r2SCAN+rVV10 predicts that orthorhombic Rb5Li8Mg6H8F17 (Amm2) has a ΔEf of -2.46 eV atom⁻¹.